First-principles data

monoclinic Cr3Pd7 [C2/m] was studied in DFT-r2SCAN (remark: not the ground state), where its shortest interatomic distance d_min equals 2.643 Å. ScAu8Ag2 [C2/m] was studied in DFT-r2SCAN, where its shortest interatomic distance d_min equals 2.882 Å.